First-principles data

Q: What does GGA-PBEsol give for the NbGaC₂(112̄0) surface (P3̄m1) (slab thickness = 7.0 Å)?
A: The mean nearest-neighbor separation is 2.004 Å, the height difference between the highest and lowest nuclei in the film is 5.380 Å and the shortest interatomic distance is 1.963 Å.

Q: What does GGA-PBE give for neutral antisite Zr on the Si sublattice (Zr_Si) (site 1 of 3) in ZrSiC₂ (P3m1) (36-atom supercell)?
A: The average displacement of first-nearest-neighbor atoms away from the defect site is 0.230 Å and the largest atomic shift in the host crystal is 0.304 Å.

Q: What does GGA-PBEsol give for the Mn₂Fe₂Co(100) surface (C2/m) (slab thickness = 17.2 Å)?
A: The DOS near EF (about ±0.2 eV) is 1.286 states/eV per atom, the spin polarisation in the vicinity of the Fermi level is 19.93 % and the largest local magnetic moment (spin contribution) is 2.756 μ_B.

Task: estimate the r²SCAN result for a film with its surfaces parallel to the (110) planes of CoNiSi₂ (~9 Å thick ({110} of the parent tetragonal lattice), outermost Co replaced by Fe) (remark: doubtful).
Answer: work function Φ 4.83 eV